Simulation summary

Formula & Space group & System & Theory & Remark & ¹⁷O HFC principal value A$_{ii}$ (lowest in magnitude) [MHz] & Principal component of A(¹⁷O) with the second-largest magnitude [MHz] & Oxygen-17 hyperfine interaction tensor eigenvalue farthest from zero [MHz] & Core-polarisation term of the isotropic ¹⁷O HFCC [MHz] \\
\hline
HfO2 & Pca21 & F on O's site next to La on Hf's site, charge -1, spin 1/2, on the O site with 3 Hf at a mean 2.10 Å, about C1 symmetry, nucleus: O with 3 Hf at 2.08 to 2.17 Å and 1 La at 2.77 Å, 2.17 Å from the atom with the most spin & DFT-HSE06 & this charge is never the stable one; the electron may be partly the host's own & -6.91 & -7.20 & -23.9 & 3.96 \\
α-Al2O3 & R-3c & Ga on Al's site next to Ga on Al's site, charge -1, spin 1/2, about C1 symmetry, nucleus: O with 3 Al at 1.81 to 1.92 Å and 1 Ga at 1.98 Å, 1.98 Å from the atom with the most spin & DFT-HSE06 & this charge is never the stable one & -145 & -145 & -190 & 9.76 \\
monoclinic gallia & - & complex formed by Li incorporated on the Ga sublattice and N incorporated on the O sublattice (LiGa–NO), charge 0, spin 1/2, on the O site with 3 Ga at a mean 1.91 Å and the Ga site with 6 O at a mean 2.00 Å, about C1 symmetry, nucleus: O with 3 Ga at 1.83 to 1.99 Å, 2.63 Å from the atom with the most spin & DFT-HSE06 & - & -2.96 & -3.24 & -14.9 & 2.90 \\